First-principles data

Mn2Ni5Si (Pbam) by MACE-MPA-0 (machine-learned potential) → formation energy per atom -0.28 eV per atom